First-principles data

CrHfP [P6̄2m], (101̄0) face, 22.7 Å thick film
functional: GGA-PBEsol
mean distance to the nearest neighbour: 2.459 Å
distance between the film's outermost nuclei: 21.43 Å
shortest distance between two atoms: 2.325 Å

Sn₃O₄ [Pbam], (100) face, 7.3 Å thick film
functional: GGA-PBEsol
mean distance to the nearest neighbour: 2.107 Å
distance between the film's outermost nuclei: 5.393 Å
shortest distance between two atoms: 2.042 Å

SnF₃ [Fm3̄m], (001) face, 8.7 Å thick film
functional: HSE
mean distance to the nearest neighbour: 1.991 Å
distance between the film's outermost nuclei: 7.741 Å
shortest distance between two atoms: 1.901 Å

Ru2PtGa3, (010) film, about 13 Å thick ({110} on the underlying cubic axes), with Ir for the outermost Ru
functional: GGA-PBEsol
mean distance to the nearest neighbour: 2.577 Å
height between the outermost atoms: 11.15 Å
distance from a replaced site to the nearest atom of the rest of the film: 2.529 Å

Pd2NiSb6 [P-31m], (10-10) surface, 17.2 Å film
functional: r²SCAN
mean distance to the nearest neighbour: 2.602 Å
distance between the film's outermost nuclei: 15.12 Å
shortest distance between two atoms: 2.572 Å

tetragonal CsO₂, (001) face, 17.9 Å thick film
functional: r²SCAN
mean distance to the nearest neighbour: 1.873 Å
distance between the film's outermost nuclei: 15.75 Å
shortest distance between two atoms: 1.342 Å

CuZr₂Si₄ [Cmcm], (001) face, 3.7 Å thick film
functional: r²SCAN
mean distance to the nearest neighbour: 2.420 Å
distance between the film's outermost nuclei: 2.716 Å
shortest distance between two atoms: 2.244 Å

beta-InSe [P6₃/mmc], 2D slab, 1 monolayer
functional: r²SCAN+D3(BJ)
mean distance to the nearest neighbour: 2.645 Å
height between the outermost atoms: 5.334 Å
lattice constant a: 4.016 Å

SnAt₂ [P6₃mc], 2D slab, 1 monolayer
functional: r²SCAN+rVV10
mean distance to the nearest neighbour: 3.263 Å
height between the outermost atoms: 3.895 Å
lattice constant a: 4.535 Å

Au₈Sb, film with its surfaces parallel to the (110) planes, ≈13 Å thick, Au → Ag substitution at the outermost Au sites
functional: GGA-PBEsol
mean distance to the nearest neighbour: 2.874 Å
height between the outermost atoms: 10.39 Å
distance from a replaced site to the nearest atom of the rest of the film: 2.851 Å

CuAuV₄C₂ [P6̄m2], (112̄0) face, 4.3 Å thick film
functional: r²SCAN
mean distance to the nearest neighbour: 2.105 Å
distance between the film's outermost nuclei: 3.036 Å
shortest distance between two atoms: 1.946 Å

NiIr₂ [I4/mmm], (001) face, 21.6 Å thick film
functional: r²SCAN
mean distance to the nearest neighbour: 2.579 Å
distance between the film's outermost nuclei: 19.62 Å
shortest distance between two atoms: 2.540 Å

LaAgCuGe2 [I-4m2], (100) surface, 8.5 Å film
functional: r²SCAN
mean distance to the nearest neighbour: 2.613 Å
distance between the film's outermost nuclei: 6.589 Å
shortest distance between two atoms: 2.412 Å

Hf3MoRu2 [P4/mmm], (110) surface, 4.5 Å film
functional: r²SCAN
mean distance to the nearest neighbour: 2.632 Å
distance between the film's outermost nuclei: 2.442 Å
shortest distance between two atoms: 2.624 Å

NiO₂ [P6₃mc], 2D slab, 1 monolayer
functional: HSE06+D3
mean distance to the nearest neighbour: 1.848 Å
height between the outermost atoms: 1.868 Å
lattice constant a: 2.761 Å

Ag4Al3 [R3m], (11-20) surface, 5.8 Å film
functional: r²SCAN
mean distance to the nearest neighbour: 2.678 Å
distance between the film's outermost nuclei: 4.263 Å
shortest distance between two atoms: 2.632 Å